First-principles data

With LDA, we obtain for Pb3Sn2SSe4 (11-20) (space group No. 160) (t_film = 8.5 Å) a valence band maximum below the vacuum level of 4.70 eV.

Calculations on CoCuGe2 (space group No. 31) with WC yield a theoretical band-gap energy of 0.00 eV.

With WC, we obtain for Si2CGe (1 0 0) (space group No. 31) (t_film = 3.4 Å) a valence band maximum below the vacuum level of 4.85 eV.

Calculations on the (010) surface of Hf2TiCN2 (space group Imm2) (4.5 Å film) with GGA-PBE yield a theoretical band-gap energy of 0.00 eV.